First-principles data

[r2SCAN] TaWS4 (space group P-3m1, #164) (remark: doubtful: it includes the strain energy of another functional's geometry): E_form = -1.06 eV atom⁻¹
[SevenNet-l3i5 (machine-learned potential)] SrSnP (space group P4/nmm, #129): E_form = -0.76 eV atom⁻¹
[PBEsol] zinc-blende AlAs (space group F-43m): E_form = -0.43 eV atom⁻¹ [experiment: formation enthalpy -116.3 kJ/mol (298.15 K)]
[PW91] SnC (space group Cm, #8) (remark: doubtful: it includes the strain energy of another functional's geometry): E_form = 0.86 eV atom⁻¹
[r2SCAN] Si3Sb4 (space group Fd-3m, #227): E_form = 0.41 eV atom⁻¹
[MACE-MPA-0 (machine-learned potential)] Hf2ZrTaO8 (space group C222): E_form = -3.45 eV atom⁻¹
[SevenNet-l3i5 (machine-learned potential)] ordered In0.5Ga0.5Se (space group P-6m2, #187) (remark: doubtful: it includes the strain energy of another functional's geometry): E_form = -0.52 eV atom⁻¹
[rev-vdW-DF2] PbMgS2 (space group R3m): E_form = -0.94 eV atom⁻¹
[PET-OMat-S (machine-learned potential)] MoVS2Se2 (space group P-6m2, #187) (remark: doubtful: it includes the strain energy of another functional's geometry): E_form = -0.75 eV atom⁻¹
[optB88-vdW] W2MoReSe8 (space group Pm, #6) (remark: doubtful: it includes the strain energy of another functional's geometry): E_form = -0.44 eV atom⁻¹
[PBEsol] AgIn4 (space group P-6m2, #187): E_form = 0.02 eV atom⁻¹
[PBE] beta′-TiNi2Al: E_form = -0.63 eV atom⁻¹
[PET-MAD-S 1.6 (machine-learned potential)] Mg3SSe2 (space group P-3m1, #164): E_form = -1.54 eV atom⁻¹
[PBE+U] Eu2SmCo3In (space group Cmcm, #63): E_form = -0.04 eV atom⁻¹
[PET-OMAD-S (machine-learned potential)] AlInN2 (space group P4/nmm): E_form = -0.44 eV atom⁻¹
[PBE+D3(BJ)] ordered WReS3.5Se0.5 (space group Pm, #6): E_form = -0.63 eV atom⁻¹
[rSCAN] Ge2SbGaTe5 (space group P3m1, #156) (remark: doubtful: it includes the strain energy of another functional's geometry): E_form = -0.08 eV atom⁻¹
[PBEsol+D3(BJ)] KAuF4 (space group I4/mcm, #140) (remark: doubtful: it includes the strain energy of another functional's geometry): E_form = -1.68 eV atom⁻¹
[PBE+U] Ba5V2SbO10 (space group Cm, #8): E_form = -2.81 eV atom⁻¹
[optB88-vdW] ordered Cd0.5Zn0.5S0.5Se0.5 (space group P-6m2, #187): E_form = -0.51 eV atom⁻¹
[PBE] ordered In0.5Ga0.5As0.875Sb0.125 (space group Amm2, #38) (remark: doubtful: it includes the strain energy of another functional's geometry): E_form = -0.24 eV atom⁻¹
[PW91] SrAl2B2S7 (space group R32, #155): E_form = -0.93 eV atom⁻¹
[r2SCAN] Fe8Co7Ni (space group P4/mmm, #123) (remark: doubtful: it includes the strain energy of another functional's geometry): E_form = -0.19 eV atom⁻¹
[PBE] ordered Sc0.5Al0.5N (space group R-3m, #166) (remark: doubtful: it includes the strain energy of another functional's geometry): E_form = -1.48 eV atom⁻¹
[PBE] ordered W0.75Mo0.25O3 (space group P4/mmm, #123) (remark: doubtful: it includes the strain energy of another functional's geometry): E_form = -2.11 eV atom⁻¹
[r2SCAN] 4H-SiC (space group P6_3mc, #186), P63mc starting geometry (remark: doubtful: it includes the strain energy of another functional's geometry): E_form = -0.36 eV atom⁻¹ [experiment: formation enthalpy -66.6 kJ/mol, or -0.345 eV/atom (4H)]
[PBE+U] NaMnRhF6 (space group P42nm): E_form = -2.53 eV atom⁻¹
[optB86b-vdW] NbMo3S6Se2 (space group Pm, #6) (remark: doubtful: it includes the strain energy of another functional's geometry): E_form = -0.98 eV atom⁻¹
[r2SCAN] damiaoite (PtIn2): E_form = -0.61 eV atom⁻¹
[PBEsol] In2NP (space group Pmc2_1, #26): E_form = -0.03 eV atom⁻¹
[LDA] SnCdHgSe3 (space group P3m1, #156): E_form = -0.23 eV atom⁻¹
[PET-OMat-S+D3(BJ) (machine-learned potential)] ordered MgTe0.75S0.25 (space group Cm, #8): E_form = -0.95 eV atom⁻¹